crystal, symmetry, system, functional, remark, result
mercury bismuth arsenide (HgBiAs), "C2/m, No. 12", -, r²SCAN+rVV10, -, excess of occupied over unoccupied states in the immediate vicinity of EF -26.3 %; smaller of the densities of states just below and just above the Fermi level 0.14 per eV per atom
K2SiAs2, "Ibam, No. 72", -, r²SCAN+rVV10, -, net magnetic moment μ 0.00 Bohr magnetons per atom
AlCdAsSe, "R3m, No. 160", -, DFT-r2SCAN, -, bulk modulus 63 GPa
La-Pd-Bi compound LaPdBi, "F-43m, No. 216", -, the RPA on the volume (on r²SCAN's orbitals), -, volume in the random-phase approximation 26.96 A^3/atom
Mo-Ru compound MoRu2, "C2/m, No. 12", -, DFT-r2SCAN, -, formation energy per atom 0.01 eV per atom
hexagonal GaYO3, "P6_3cm, No. 185", -, DFT-r2SCAN, -, formation energy per atom -2.99 eV per atom
rubidium lithium aluminum fluoride (Rb2LiAlF6), "Fm-3m, No. 225", (111) surface, DFT-r2SCAN, may be polar, surface energy per unit area 0.83 J/m^2
Au-Ti-Al compound Au2TiAl, "Pmmn, No. 59", -, DFT-r2SCAN, -, G-modulus 27.5 GPa; modulus of elasticity 77.9 GPa
Ba5OS4, "R-3m, No. 166", -, DFT-r2SCAN, -, net magnetic moment μ 0.00 Bohr magnetons per atom
CaGeN, "P4/nmm, No. 129", -, DFT-r2SCAN, -, crystal density 4.42 g/cc; ΔE vs. competing phases 33 meV per atom; atomization energy per atom 4.36 eV per atom; density of states at the Fermi energy 0.17 per eV per atom
titanium gallium carbide (Ti6GaC4), "Cmcm, No. 63", -, DFT-r2SCAN, -, net magnetic moment μ 0.00 Bohr magnetons per atom
chromium gallium nitride (Cr3GaN), "P-4m2, No. 115", (001) surface, DFT-r2SCAN, -, surface energy per unit area 1.56 J/m^2